{"formula": "oxygen at the Σ13 (431)[-111] symmetric tilt boundary of body-centered cubic Mo", "case": "one solute atom per 1.01 nm²", "xc": "RPBE", "remark": "the same calculation in r2SCAN missed its lab check", "segregation energy from an interstitial site in bulk Mo (negative if bound) (most stable site) [eV]": -2.06}